Within r2SCAN ΔSCF on r2SCAN+rVV10 geometries, a C atom (in a molecule with no bond to the surface; bonded to 3 H and C; one of 2 alike) of intact adsorbed SiH3(NEt2) on α-cristobalite SiO2(101) slab with single (Q3) silanols at a coverage of 4.9 nm⁻² (coverage 0.61 × 10¹⁴ cm⁻²) (remark: not checked against measurements) is found to have a core-level C 1s binding-energy shift (relative to C bonded to 3 H and C in gaseous SiH3(NEt2)) of -0.10 eV, an initial-state part of the C 1s shift (relative to C bonded to 3 H and C in gaseous SiH3(NEt2)) of 0.53 eV and a final-state (screening) part of the C 1s shift (relative to C bonded to 3 H and C in gaseous SiH3(NEt2)) of -0.63 eV.
Within HSE06 ΔSCF on r2SCAN+rVV10 geometries, a C atom (bonded to 3 H and C; one of 2 alike) of intact adsorbed acetylacetone (enol) on hydroxylated m-HfO2(-111) slab with 2.3 singly coordinated and 2.3 bridge-bonded OH groups per nm² of surface (coverage 0.76 × 10¹⁴ cm⁻²) (remark: not checked against measurements; at best metastable, as a reacted form is lower; a bond of the surface opens) is found to have a C 1s BE shift relative to the free Hacac molecule (C bonded to 3 H and C), 2-atom average of -1.42 eV.
Within HSE06 ΔSCF on r2SCAN+rVV10 geometries, a C atom (in C3H7O; bonded to H, O and 2 C) of reacted AlMe2(OiPr) (split into Al (on N), 2 × CH3 (on Si) and C3H7O (on Si)) on pristine β-Si3N4(0001) (coverage 0.67 × 10¹⁴ cm⁻²) (remark: not checked against measurements; the surface is metastable, as it has a lower form; other products may be lower) is found to have a C 1s binding energy shift relative to C bonded to H, O and 2 C in gas-phase AlMe2(OiPr) of 0.32 eV.
A C atom (bonded to H and 2 C, and to 2 Ru of the surface; one of 2 alike) of intact adsorbed (2,4-dimethylpentadienyl)(ethylcyclopentadienyl)ruthenium on clean Ru(0001) (coverage 0.99 × 10¹⁴ cm⁻²) was studied in PBEsol ΔSCF on r2SCAN+rVV10 geometries (remark: not checked against measurements; partly dissociated, with a bond stretched by over 18%), where its core-level C 1s binding-energy shift (relative to C bonded to H, 2 C and Ru in gaseous Ru(EtCp)(dmpd), a mean over 2 such atoms, after adding the adsorbate-free surface's work function) equals 0.02 eV.